DFT results

| compound | symmetry | theory | theoretical band gap with SOC [eV] |
|---|---|---|---|
| IrMn8Nb3 | No. 156 | r2SCAN | 0.00 |
| Bi3In2Ba2 | No. 12 | r2SCAN+rVV10 | 0.00 |
| ordered YSb0.75As0.25 | No. 65 | HSE06 | 0.00 |
| La3NiSn2 | Pnma | r2SCAN | 0.00 |
| Cu2PtLa | No. 160 | r2SCAN | 0.00 |
| Zn3CuHf3 | No. 44 | r2SCAN | 0.00 |
| AlZnPt2Co2Ti2 | No. 115 | r2SCAN | 0.00 |
| SnY6S4 | No. 63 | HSE06 | 0.00 |
| InSr2GeSe5 | No. 36 | HSE06 | 0.00 |
| NaBiRhO4 | Imma | HSE06 | 0.00 |
| NiSnSe4 | C2/m | r2SCAN+rVV10 | 0.00 |
| SnZr4N3 | No. 194 | HSE06 | 0.00 |
| Sn5Te6 | No. 12 | HSE06 | 0.00 |
| Pb2AgTeO6 | No. 146 | r2SCAN | 0.00 |
| NiPaU2S5 | Cmc21 | r2SCAN | 0.00 |
| K2TlUTe4 | P2/m | r2SCAN+rVV10 | 0.00 |
| ZnY8Te4Se3 | No. 166 | HSE06 | 0.00 |
| Ca2AuAs2 | C2/m | HSE06 | 0.00 |
| Ga2PdHf2 | No. 127 | r2SCAN | 0.00 |
| La6Ge2TeSe3 | No. 12 | HSE06 | 0.00 |
| SnRh2Ca2 | No. 71 | r2SCAN | 0.00 |
| ZnCm2TiO6 | P21/c | r2SCAN | 2.58 |
| Sn5Ga3 | No. 123 | r2SCAN | 0.00 |
| La2IrZn2 | C2/m | r2SCAN | 0.00 |
| BaAuGe | P63/mmc | r2SCAN | 0.00 |
| CrW4Ta | No. 123 | r2SCAN | 0.00 |
| Sn2IrLa2 | No. 12 | r2SCAN | 0.00 |
| IrFeNb14 | No. 123 | r2SCAN | 0.00 |
| AgAu6Bi | P4/mmm | HSE06 | 0.00 |
| PtKO3 | No. 148 | r2SCAN | 0.00 |
| Pt5Sc | No. 65 | r2SCAN | 0.00 |
| TaNbC | Pnma | r2SCAN | 0.00 |